We ran HSE06 + SOC on valence-band holes in Ag1 In3 Se5 (space group P1, no. 1) and found that its maximum PF/τ at 300 K with a Seebeck coefficient of at least 100 μV/K in magnitude is 7.0 ×10¹⁰ W/(m K² s).
When n-type conduction in Nb2 Ni1 S4 Se2 (space group C2/m, no. 12) is calculated with r2SCAN + SOC (remark: The undoped crystal's own electrons and holes change the coefficient by 10 μV/K or more up to 10²¹ per cm³ at 300 K, up to 10²¹ at 600 K and up to 10²¹ at 900 K, and the second set's often at heavier doping and lower temperature too. Those values hang on the overlap, and on giving electrons and holes the same relaxation time. r2SCAN can close a real gap. HSE06 gives these bands no gap), the maximum PF/τ at 300 K is 0.20 ×10¹⁰ W/(m K² s), the maximum PF/τ at 600 K is 1.4 ×10¹⁰ W/(m K² s) and the maximum PF/τ at 900 K is 2.4 ×10¹⁰ W/(m K² s).
We ran r2SCAN + SOC on n-type conduction in Ge1 Hg2 P4 Si1 (space group I-4, no. 82) and found that its maximum PF/τ at 300 K with a Seebeck coefficient of at least 100 μV/K in magnitude is 5.1 ×10¹⁰ W/(m K² s), its maximum PF/τ at 600 K with a Seebeck coefficient of at least 100 μV/K in magnitude is 18 ×10¹⁰ W/(m K² s) and its maximum PF/τ at 900 K with a Seebeck coefficient of at least 100 μV/K in magnitude is 42 ×10¹⁰ W/(m K² s).
When electrons in In2Ti2O7 (space group C2/m) is calculated with HSE06 + SOC, the maximum PF/τ at 300 K is 15 ×10¹⁰ W/(m K² s), the maximum PF/τ at 600 K is 33 ×10¹⁰ W/(m K² s) and the maximum PF/τ at 900 K is 45 ×10¹⁰ W/(m K² s).
We ran r2SCAN + SOC on holes in ScIrF6 (space group R-3) (remark: The holes are so heavy that they may hop rather than move in bands, which the calculation assumes) and found that its maximum PF/τ at 300 K is 7.1 ×10¹⁰ W/(m K² s), its maximum PF/τ at 600 K is 6.3 ×10¹⁰ W/(m K² s) and its maximum PF/τ at 900 K is 4.8 ×10¹⁰ W/(m K² s).
When valence-band holes in Ag1 Cd1 Cu1 Si1 Te4 (space group I-4, no. 82) is calculated with HSE06 + SOC, the maximum PF/τ at 300 K is 5.3 ×10¹⁰ W/(m K² s), the maximum PF/τ at 600 K is 18 ×10¹⁰ W/(m K² s) and the maximum PF/τ at 900 K is 37 ×10¹⁰ W/(m K² s).
We ran HSE06 + SOC on valence-band holes in Ag2 Cd1 Se2 Sn1 Te2 (space group Fmm2, no. 42) and found that its maximum PF/τ at 300 K is 11 ×10¹⁰ W/(m K² s), its maximum PF/τ at 600 K is 29 ×10¹⁰ W/(m K² s) and its maximum PF/τ at 900 K is 47 ×10¹⁰ W/(m K² s).
We ran HSE06 + SOC on holes in PtHg4 (space group Im-3m) and found that its maximum PF/τ at 300 K is 5.0 ×10¹⁰ W/(m K² s), its maximum PF/τ at 600 K is 17 ×10¹⁰ W/(m K² s) and its maximum PF/τ at 900 K is 29 ×10¹⁰ W/(m K² s).
When n-type conduction in Co1 Ta1 Te2 (space group P3m1, no. 156) is calculated with r2SCAN + SOC (remark: The undoped crystal's own electrons and holes change the coefficient by 10 μV/K or more up to 10¹⁹ per cm³ at 600 K and up to 10²⁰ at 900 K, and the second set's often at heavier doping and lower temperature too. Those values, of which some even have their sign reversed, hang on the gap, and on giving electrons and holes the same relaxation time. r2SCAN usually makes a gap too narrow. HSE06 gives these bands a gap of 0.70 eV), the maximum PF/τ at 300 K is 27 ×10¹⁰ W/(m K² s), the maximum PF/τ at 600 K is 59 ×10¹⁰ W/(m K² s) and the maximum PF/τ at 900 K is 71 ×10¹⁰ W/(m K² s).
We ran r2SCAN + SOC on holes in CaGa2O4 (space group Ama2) and found that its maximum PF/τ at 300 K is 5.5 ×10¹⁰ W/(m K² s), its maximum PF/τ at 600 K is 12 ×10¹⁰ W/(m K² s) and its maximum PF/τ at 900 K is 17 ×10¹⁰ W/(m K² s).
When valence-band holes in elpasolite-type Rb$_2$NaAlF$_6$ is calculated with r2SCAN + SOC (remark: The holes are so heavy that they may hop rather than move in bands, which the calculation assumes), the maximum PF/τ at 300 K is 22 ×10¹⁰ W/(m K² s), the maximum PF/τ at 600 K is 21 ×10¹⁰ W/(m K² s) and the maximum PF/τ at 900 K is 19 ×10¹⁰ W/(m K² s).
When valence-band holes in Be1 Mg1 P4 Si2 (space group I-4, no. 82) is calculated with HSE06 + SOC, the maximum PF/τ at 300 K is 23 ×10¹⁰ W/(m K² s), the maximum PF/τ at 600 K is 66 ×10¹⁰ W/(m K² s) and the maximum PF/τ at 900 K is 100 ×10¹⁰ W/(m K² s).